| compound | space group | system | functional | bond angle θ(Ga-H-Al) [degrees] |
|---|---|---|---|---|
| α-Al2O3 | R-3c | Ga on Al's site next to interstitial H, charge -1, C3 symmetry, atom: the defect's H, with 1 Ga and 1 Al as neighbours | r2SCAN meta-GGA | 180 |